Calculated properties

formula	space group	case	theory	remark	result
VMoC	P3m1	neutral vanadium vacancy, 27-atom supercell	r2SCAN+SOC	-	density of states within about 0.4 eV of the Fermi level 0.548 states/eV per atom
In₆Ga₄As₃P₃Sb₄	C222	-	GAM	-	volume 29.8 Å³ per atom
Hg₂Zn₃SeS₃Te	Pm	-	hybrid DFT (HSE06)	-	computed band gap 0.58 eV
LaOH	R-3m	(11-20) surface, 8.0 Å film	hybrid DFT (HSE06)	-	electron affinity 1.03 eV
Cd₂Sn₂P₃Sb	C2	selenium atom occupying a phosphorus lattice site (site 2 of 2), substituted fraction x = 1/12	DFT (r2SCAN)	doubtful	substitution energy -0.09 eV
AgInSn2	P4/mmm	Cd substituting for Ag, 1 in 9	DFT-PBEsol	-	substitution energy 0.05 eV
Y₂FeCo₃	P6₃/mmc	-	DFT-PBEsol	without LO-TO splitting	highest zone-center phonon 244 cm⁻¹
Sc₅Al₃N₈	R3̄m	-	DFT-PBEsol	-	formation energy -1.74 eV per atom
ScFe₂Al₄	I4/mmm	thallium atom occupying an aluminum lattice site, substituted fraction x = 1/16	HSEsol	-	density of states within about 0.4 eV of the Fermi level 0.372 states/eV per atom; spin polarisation near the Fermi level -16.90 %; net spin moment of the cell 19.73 μB; largest spin moment on one atom 2.857 μB
LaRh2O6	P-31m	-	hybrid DFT (HSE06)	-	magnetic moment 0.33 μB per atom
beta-MoGe2	I4/mmm	(100) surface, 9.9 Å film	DFT (LDA)	-	density of states within about 0.2 eV of the Fermi level 0.594 states/eV per atom
Rh₄SiP	R3̄m	chlorine atom occupying a phosphorus lattice site, substituted fraction x = 1/4	r2SCAN+D3(BJ)-ATM	-	substitution energy 4.45 eV
CdSiN2	I-42d	(110) surface, 13.5 Å film	DFT-PBEsol	-	electron affinity 4.19 eV
Sc3Pt2Sn3	P-62m	(10-10) surface, 6.4 Å film	SOGGA	-	computed band gap 0.00 eV
Na₂LiRhCl₆	R3	neutral interstitial rhodium, 30-atom supercell, referenced to the pure elements	DFT-PBEsol	-	formation energy 3.08 eV
Mn2Rh3Ge	P-3m1	(11-20) surface, 6.4 Å film	DFT-PBEsol	-	mean distance to the nearest neighbour 2.529 Å; distance between the film's outermost nuclei 4.407 Å; shortest distance between two atoms 2.469 Å
Zr₃O	P6₃22	-	DFT (r2SCAN)	-	density of states within about 0.4 eV of the Fermi level 0.628 states/eV per atom
Bi₃SbGa₂Te₉	Cm	2D sheet, 1-layer slab	r2SCAN+rVV10	-	formation energy -0.15 eV per atom
Ta₅WMo₆	Immm	-	N12	-	density of states within about 0.4 eV of the Fermi level 0.646 states/eV per atom
Mg14InSn	P4/mmm	neutral Mg vacancy (site 1 of 5), 32-atom cell	TM	doubtful	density of states within about 0.4 eV of the Fermi level 0.397 states/eV per atom
Cu₂SnTe₃	Cm	sulfur atom occupying a tellurium lattice site (next to 3 Cu and 1 Sn), substituted fraction x = 1/15	DFT (r2SCAN)	-	density of states within about 0.4 eV of the Fermi level 0.175 states/eV per atom
Rb3PoH	R-3m	neutral O interstitial, 35-atom cell, from the pure elements	DFT (r2SCAN)	-	formation energy -0.09 eV
Zr₄Cu₂Au₂AlGa₃	Cmm2	-	rMS-RPBEl	doubtful: it includes the strain energy of another functional's geometry	formation energy -0.53 eV per atom
BiNO₄	Aem2	2D sheet, N = 2 layers	r2SCAN+D3(BJ)-ATM	-	cleavage energy 0.22 J/m²